Calculated properties

At the RPBE on rescaled PBEsol geometries level, a free-standing 0.8 nm thick (110) film of AlCo in Pm-3m, No. 221 (4 atomic layers, with 8.9 Cl atoms/nm² adsorbed in an ordered layer on the top face) (remark: not checked against measurements; the adsorbed atoms are so close that they probably repel and overlap) shows an adsorption energy per Cl atom (against ½ Cl2, negative if bound, without zero-point energy) of -1.39 eV.
At the RPBE on rescaled r²SCAN geometries level, a free-standing 1.18 nm thick (111) film of Al3Sc in Pm-3m, No. 221 (5 atomic layers, with 3.5 Cl atoms/nm² adsorbed in an ordered layer on the top face) (remark: not checked against measurements) shows an adsorption energy per Cl atom (against ½ Cl2, negative if bound, without zero-point energy) of -2.17 eV.
According to DFT-r2SCAN, a free-standing 1.1 nm thick (100) film of Mo in Im-3m, No. 229 (7 atomic layers, with 10.1 Cl atoms/nm² adsorbed in an ordered layer on the top face) (remark: not checked against measurements; the adsorbed atoms are so close that they probably repel and overlap; for the clean film: magnetic here, unlike the bulk, perhaps spuriously) has an adsorption energy per Cl atom (against ½ Cl2, negative if bound, without zero-point energy) of -2.94 eV.
At the PBEsol on rescaled r²SCAN geometries level, a free-standing 0.72 nm thick (100) film of Cu in Fm-3m, No. 225 (4 atomic layers, with 7.8 Cl atoms/nm² adsorbed in an ordered layer on the top face) (remark: not checked against measurements) shows an adsorption energy per Cl atom (against ½ Cl2, negative if bound, without zero-point energy) of -2.11 eV.
At the RPBE on rescaled r²SCAN geometries level, a free-standing 1.29 nm thick (100) film of AlNi in Pm-3m, No. 221 (9 atomic layers, both faces Al-terminated, with 6.1 Cl atoms/nm² adsorbed in an ordered layer on the top face) (remark: not checked against measurements) shows an adsorption energy per Cl atom (against ½ Cl2, negative if bound, without zero-point energy) of -2.44 eV.
At the RPBE on rescaled r²SCAN geometries level, a free-standing 1.05 nm thick (110) film of AlRu in Pm-3m, No. 221 (5 atomic layers, with 7.9 Cl atoms/nm² adsorbed in an ordered layer on the top face) (remark: not checked against measurements; the adsorbed atoms are so close that they probably repel and overlap) shows an adsorption energy per Cl atom (against ½ Cl2, negative if bound, without zero-point energy) of -1.51 eV.
At the PBEsol on rescaled r²SCAN geometries level, a free-standing 0.76 nm thick (100) film of Rh in Fm-3m, No. 225 (4 atomic layers, with 6.9 Cl atoms/nm² adsorbed in an ordered layer on the top face) (remark: not checked against measurements) shows an adsorption energy per Cl atom (against ½ Cl2, negative if bound, without zero-point energy) of -2.24 eV.
According to PBEsol on rescaled r²SCAN geometries, a free-standing 0.57 nm thick (110) film of Al2Cu in I4/mcm, No. 140 (5 atomic layers, both faces Al-terminated and cut 1.35 Å above the next Al layer, with 4.9 Cl atoms/nm² adsorbed in an ordered layer on the top face) (remark: not checked against measurements) has an adsorption energy per Cl atom (against ½ Cl2, negative if bound, without zero-point energy) of -2.45 eV.